First-principles data

Formula; System; Method; Remark; Result
clean rutile GeO2(110) slab; ordered monolayer of the amine C8H19N (R-NH2 → RNH2*, R = octyl), coverage 4.2 molecules nm⁻², 3 per surface cell; rev-vdW-DF2; "sensitive to the slab's thickness; not every molecule is bonded to the surface"; "number of gauche dihedrals in the tail chains 0 per cell; number of adsorbate–surface bonds averaged over the molecules 0.67 per molecule; bond length ⟨r(N_mol–Ge_surf)⟩ 2.08 Å"
clean (10-10) facet of AlN; ordered monolayer of the phosphonic acid C11H26NO3P (R-PO(OH)2 → RPO3H* + H*, R = 11-aminoundecyl, H* on a surface anion), coverage 3.24 molecules nm⁻², 1 per surface cell; rev-vdW-DF2; protons moved, so the layer isn't quite the equation's product; "number of gauche dihedrals in the tail chains 0 per cell; number of adsorbate–surface bonds averaged over the molecules 2 per molecule; bond length ⟨r(O_mol–Al_surf)⟩ 1.76 Å"
clean alpha-Al2O3 (1-102); ordered monolayer of the carboxylic acid C9H18O2 (R-COOH → RCOO* + H*, R = octyl, H* on a surface anion), coverage 4.11 molecules nm⁻², 1 per surface cell; rev-vdW-DF2; -; "number of gauche dihedrals in the tail chains 0 per cell; number of adsorbate–surface bonds averaged over the molecules 2 per molecule; bond length ⟨r(O_mol–Al_surf)⟩ 1.92 Å"
clean β-Ga2O3 (010) surface; ordered monolayer of the alcohol C4H10O (R-OH → RO* + H*, R = butyl, H* on a surface anion), coverage 4.37 molecules nm⁻², 3 per surface cell; rev-vdW-DF2; includes a rearrangement of the surface; "number of gauche dihedrals in the tail chains 0 per cell; number of adsorbate–surface bonds averaged over the molecules 1.67 per molecule; bond length ⟨r(O_mol–Ga_surf)⟩ 1.98 Å"
clean cobalt (0001) surface; ordered monolayer of the carboxylic acid C12H22O2 (R-COOH → RCOO* + ½ H2, R = undec-10-enyl), coverage 5.44 molecules nm⁻², 2 per surface cell; rev-vdW-DF2; -; "number of gauche dihedrals in the tail chains 0 per cell; number of adsorbate–surface bonds averaged over the molecules 2 per molecule; bond length ⟨r(O_mol–Co_surf)⟩ 1.98 Å"
clean (100) facet of TiN; ordered monolayer of the carboxylic acid C7H5F9O2 (R-COOH → RCOO* + ½ H2, R = 1H,1H,2H,2H-perfluorohexyl), coverage 3.2 molecules nm⁻², 2 per surface cell; rev-vdW-DF2; -; "number of gauche dihedrals in the tail chains 0 per cell; number of adsorbate–surface bonds averaged over the molecules 2 per molecule; bond length ⟨r(O_mol–Ti_surf)⟩ 2.08 Å"
bare rutile SnO2(110); ordered monolayer of the phosphonic acid C10H6F17O3P (R-PO(OH)2 → RPO3H* + H*, R = 1H,1H,2H,2H-perfluorodecyl, H* on a surface anion), 1.86 molecules per nm², 2 per cell; rev-vdW-DF2; "sensitive to the slab's thickness; protons moved, so the layer isn't quite the equation's product"; "number of gauche dihedrals in the tail chains 0 per cell; number of adsorbate–surface bonds averaged over the molecules 2 per molecule; bond length ⟨r(O_mol–Sn_surf)⟩ 2.07 Å"
bare tetragonal SrTiO3(001), TiO2-ended; ordered monolayer of the alcohol C8H18O (R-OH → RO* + H*, R = octyl, H* on a surface anion), coverage 3.3 molecules nm⁻², 1 per surface cell; rev-vdW-DF2; -; "number of gauche dihedrals in the tail chains 0 per cell; number of adsorbate–surface bonds averaged over the molecules 1 per molecule; d(O_mol–Ti_surf) 1.82 Å"
clean aluminum (111) surface; ordered monolayer of the alkyne C10H18 (R-C≡CH → RCC* + ½ H2, R = octyl), coverage 3.63 molecules nm⁻², 1 per surface cell; rev-vdW-DF2; -; "number of gauche dihedrals in the tail chains 0 per cell; number of adsorbate–surface bonds averaged over the molecules 2 per molecule; bond length ⟨r(C_mol–Al_surf)⟩ 2.17 Å"
clean (110) facet of RuO2; ordered monolayer of the thiol C8H18S (R-SH → RS* + H*, R = octyl, H* on a surface anion), coverage 5.1 molecules nm⁻², 2 per surface cell; rev-vdW-DF2; "r2SCAN+rVV10's magnetism here may be an artefact; a packing that reacted further is lower, so the layer may not last; without spin, though the layer may be magnetic"; "number of gauche dihedrals in the tail chains 0 per cell; number of adsorbate–surface bonds averaged over the molecules 1 per molecule; bond length ⟨r(S_mol–Ru_surf)⟩ 2.32 Å"
clean (110) facet of RuAl; ordered monolayer of the sulfonic acid C10H5F17O3S (R-SO3H → RSO3* + ½ H2, R = 1H,1H,2H,2H-perfluorodecyl), coverage 2.66 molecules nm⁻², 1 per surface cell; rev-vdW-DF2; r2SCAN+rVV10's magnetism here may be an artefact; "number of gauche dihedrals in the tail chains 0 per cell; number of adsorbate–surface bonds averaged over the molecules 3 per molecule; d(O_mol–Al_surf) 2.01 Å; bond length ⟨r(O_mol–Ru_surf)⟩ 2.30 Å"
clean copper (110) surface; ordered monolayer of the amine C10H6F17N (R-NH2 → RNH2*, R = 1H,1H,2H,2H-perfluorodecyl), coverage 2.79 molecules nm⁻², 1 per surface cell; rev-vdW-DF2; -; "number of gauche dihedrals in the tail chains 0 per cell; number of adsorbate–surface bonds averaged over the molecules 1 per molecule; d(N_mol–Cu_surf) 2.08 Å"
clean tantalum (110) surface; ordered monolayer of the amine C12H27N (R-NH2 → RNH2*, R = dodecyl), coverage 4.35 molecules nm⁻², 1 per surface cell; rev-vdW-DF2; -; "number of gauche dihedrals in the tail chains 0 per cell; number of adsorbate–surface bonds averaged over the molecules 1 per molecule; d(N_mol–Ta_surf) 2.34 Å"